aluminium nitride (AlN) (#186), Sn_Al at an (a+c)-type threading mixed dislocation, 1/3⟨11-23⟩ dislocation on (1-100), line parallel to [0001], energetically preferred core among those found, defect–defect distance along the line 10.0 Å by r²SCAN → distance from Sn to its nearest atom (in the bulk, charge +1) 2.03 Å, Löwdin charge of Sn (in the bulk, charge +1) 1.47 e
diffusion of the interstitial O along the (114)[1-10] symmetric tilt grain boundary in C11b WSi2 by GGA-PBEsol (remark: not checked against measurements) → migration barrier (along [1-10]) 1.79 eV, migration barrier (along [22-1]) 1.79 eV, migration barrier in the easiest direction minus the bulk's 0.83 eV, migration barrier in the easiest direction minus the bulk's, plus the segregation energy -1.63 eV